Calculated properties

Task: estimate the r2SCAN result for the (010) surface of ScAlO3 [#11] (slab thickness = 8.1 Å).
Answer: surface energy per unit area 1.68 J/m^2